DFT results

| formula | case | theory | remark | result |
|---|---|---|---|---|
| reactant complex of the gas-phase reaction HfCpCl3 + Si(NH2)4 → Hf(NHSi(NH2)3)CpCl2 + HCl | singlet; second reactant: a molecular model of an amino group; surface modeled: silicon nitride | ωB97X-D3(BJ) | - | entropy at 298 K and 1 bar relative to the separated reactants -204.8 J/(mol K); Hf-N distance (additional bond between the two reactants) 2.37 Å; Hf-N Mayer bond order (additional bond between the two reactants) 0.48; total Hirshfeld charge on the first reactant's atoms -0.35 e |
| W(CO)₆ adsorbed on the clean RuAl(110) surface | molecularly adsorbed at 1.00 per nm² | rev-vdW-DF2 | at best metastable, as a reacted form is lower in r2SCAN+rVV10 | shortest bond from adsorbate C to surface Ru 1.96 Å |
| heavily aluminum-doped germanium (Fd-3m, 3.12% of sites substituted, 1.4×10²¹ cm⁻³) | periodic array of neutral dopants, at the undoped r2SCAN lattice, conduction band edge taken at L | r2SCAN meta-GGA | not checked against measurements | change from spin-orbit coupling in the Fermi level's depth in the band (undoped host with as many holes in rigid bands) 0.092 eV |
| gaseous SiH3(NMe2) | name: (dimethylamino)silane | ωB97X-D3(BJ) | - | shortest Si-H distance (center to ligand) 1.486 Å; longest Si-H distance (center to ligand) 1.497 Å; Si-N distance 1.718 Å; smallest H-Si-H angle 107 degrees; largest H-Si-H angle 111 degrees; smallest H-Si-N angle 108 degrees |
| unsupported (011) nanosheet comprising 8 cationic layers of orthorhombic Pca21-HfO₂ | 1×2 slab, polar c axis, 3 added F⁻ at the positive face and as many F on O sites at the negative face per 74 Å² cell | one-shot HSE06 on r2SCAN+rVV10 orbitals and geometries | not checked against measurements; includes the effect of the field from its faces' net charge; it may have no barrier to the lower form; rough, as the bare film leaves this phase; only metastable | energy change from the bare film (per pair of charges put on the faces, taking up HF and giving off H2O, negative if favorable) -1.883 eV |
| orthorhombic dinickel silicide | - | r2SCAN + Boltzmann transport | this method missed its lab check | phonon-limited resistivity at 673 K (along a) 39.8 μΩ cm; phonon-limited resistivity at 673 K (along b) 36.0 μΩ cm; phonon-limited resistivity at 673 K (along c) 43.5 μΩ cm; phonon-limited resistivity at 673 K (averaged over directions) 39.5 μΩ cm |
| TS2 for Si–O cleavage in Si(OSiH₃)₃-OH (SiO₂ cluster model) by H₃PO₄ + H₃O⁺ in water | 3 further explicit waters, etchant at 1 mol/L, its parts already together, associative path; at this point: Si-O breaks | B3LYP-D4/C-PCM | - | Si-O distance (bond to the leaving group) 2.320 Å; magnitude of the imaginary frequency 106 cm-1 |
| the gas-phase dissociation SnF4(OMe2) → SnF4 + Me2O | - | B2GP-PLYP-D3(BJ)//ωB97X-D3(BJ) | not checked against measurements | bond dissociation energy at 0 K 0.94 eV |